Simulation summary

Crystal & Space group & Method & Reflectance (450 nm) [%] & Reflectance (550 nm) [%] & Reflectance (633 nm) [%] & Reflectance (650 nm) [%] \\
\hline
ScPtAlSi & C2/m & r2SCAN & 51 & 51 & 56 & 56 \\
ordered V2W2.5Mo0.5 & P4/mmm & r2SCAN & 55 & 56 & 58 & 58 \\